DFT results

alpha-LiFeO2-type lithium indate by r²SCAN+rVV10 -> average volume per atom 11 A^3/atom
ordered Sn0.3125Ge0.6875 (Pm, #6), (001) plane strained biaxially by +0.8% by r2SCAN -> longest Ge bond length in the first coordination shell 2.670 Å, perpendicular strain ε_⊥ along the (001) normal -0.279 %
SnGe3Si2N8 (Pm, #6), under uniaxial strain of -1.5% in the [100] direction by PBE -> calculated minimum direct band gap 2.251 eV
scandium orthoaluminate (ScAlO3) (R3c, #161) by PBE -> cell length a 5.111 Å, cell length c 13.32 Å, D_calc 3.963 g/cm3, mean nearest-neighbour distance 1.928 Å, shortest bond length from Al to its first coordination sphere 1.891 Å, longest Al bond length in the first coordination shell 1.995 Å [expt.: ScAlO3 (perovskite, Pnma): density 4.28 g/cm³]
tungstenite (tungsten disulphide) (P6_3/mmc, #194) by rev-vdW-DF2 -> bulk modulus B_0 60 GPa [expt.: bulk modulus 61 GPa]
CuZnFeF6 (P4_2nm, #102) by PBE+U -> average volume per atom 12 A^3/atom
Bi2Te2Se, sheet by HSE06@PBE -> calculated bandgap 1.3 eV
HfZr4CN4 (Imm2, #44) by optB88-vdW (remark: doubtful: it includes the strain energy of another functional's geometry) -> enthalpy of formation -1.8 eV/atom
ordered Cd0.5Zn0.5S (R3m, #160) by PBEsol -> average volume per atom 22 A^3/atom
Ta3VO10 (Pm), +1.2% biaxial strain in the (001) plane by vdW-DF-cx (remark: doubtful) -> average electron effective mass 2.72 m₀
K2CrAgBr6 (Fm-3m, #225) by PBEsol -> maximum local spin moment 2.921 μB
ordered GaP0.4As0.6 (R3m, #160) by PBEsol -> cell length a 3.938 Å, cell length c 48.25 Å, D_calc 4.884 g/cm3, mean nearest-neighbour distance 2.391 Å, shortest bond length from Ga to its first coordination sphere 2.356 Å, longest Ga bond length in the first coordination shell 2.450 Å
rutile tungsten(IV) oxide (P4_2/mnm, #136), in the unit cell of IrO2 by PET-OMAD-S (machine-learned potential) -> C11 271.5 GPa, C12 388.2 GPa, C13 439.4 GPa, C33 263.5 GPa, C44 -63.09 GPa
ScBN2 (R3m) by PET-OMAD-S (machine-learned potential) (remark: without LO-TO splitting) -> highest optical phonon frequency at Γ 987 1/cm
ZrTi2N3 (I4/mmm), -4.5% uniaxial strain along [100] by PBE -> D(E) averaged from about 0.2 eV below to about 0.2 eV above E_F 0.382 states/eV per atom, strain energy E_s 29.67 meV per atom, uniaxial stress (tension positive) -19.79 GPa
CuNi3Sn2Bi (Cm), +1% uniaxial strain along [001] by PBEsol -> average volume per atom 17 A^3/atom